Task: estimate the PBEsol result for C$_2$Hf$_3$ (P4/mbm, #127).
Answer: heat of formation -0.37 eV atom⁻¹

Task: estimate the vdW-DF3-opt2 result for S$_2$Se$_2$SnZr (C2/m, #12).
Answer: heat of formation -0.90 eV atom⁻¹

Q: What does rMS-RPBEl give for RuScSn$_5$ (P4/mmm, #123)?
A: The heat of formation is -0.24 eV atom⁻¹.

Q: What does MACE-MPA-0 (machine-learned potential) give for BCCr$_2$Ta (Pmc2$_1$, #26)?
A: The heat of formation is -0.09 eV atom⁻¹.

Q: What does OFR2 give for Cu$_2$GeV (I4/mmm, #139) (remark: doubtful: it includes the strain energy of another functional's geometry)?
A: The heat of formation is 0.09 eV atom⁻¹.

Q: What does HSE06 give for Cd5Hg2Te7 (R3m)?
A: The heat of formation is -0.50 eV atom⁻¹.

Q: What does PET-OMat-S (machine-learned potential) give for Li3AgLu4S8 (P-3m1)?
A: The heat of formation is -1.69 eV atom⁻¹.

Q: What does PBEsol give for BaSrCoVO6 (F-43m)?
A: The heat of formation is -2.36 eV atom⁻¹.

Q: What does PBEsol give for Al$_8$Fe$_6$IrPd (I4/mmm, #139)?
A: The heat of formation is -0.51 eV atom⁻¹.

Q: What does r2SCAN give for Co2CuAl4 (R-3m)?
A: The heat of formation is -0.38 eV atom⁻¹.

Task: estimate the LDA result for AsHfSbZr (P-3m1, #164) (remark: doubtful: it includes the strain energy of another functional's geometry).
Answer: heat of formation -0.96 eV atom⁻¹

Q: What does PBEsol give for Ru$_2$S$_6$Sr (P-31m, #162)?
A: The heat of formation is -0.61 eV atom⁻¹.